First-principles data

DFT-HSE06 run on Si dangling bond with C, C, N back bonds plus an extra F, near the interface of nitrided SiO₂ and 4H-SiC(112̄0), depth 0.7 Å in 4H-SiC, interface 1 (remark: one site in one model; the site was built around H, so may be tight; a lower structure may be missing; not checked against measurements) finished: binding energy (positive if bound) relative to a free F atom (charge 0 before and after) = 6.57 eV, binding energy (positive if bound) relative to a free F atom (Fermi level at the VBM of 4H-SiC) = 5.18 eV, binding energy (positive if bound) relative to a free F atom (Fermi level at mid-gap of 4H-SiC) = 6.57 eV, binding energy (positive if bound) relative to a free F atom (Fermi level at the CBM of 4H-SiC) = 6.20 eV
DFT-r2SCAN run on N in place of O with additional F near the interface of amorphous SiO₂ atop amorphous InGaZnO₄ in model 2, 1.5 angstroms inside the InGaZnO₄ (amorphous) from interface 1 (remark: one site in one model; the defect moves or rebonds away from this site; an unsure charge correction; includes a wider rearrangement of the stack; its depth differs with its charge; not checked against measurements) finished: binding energy (positive if bound) relative to a free F atom (charge +4 before and after) = 3.97 eV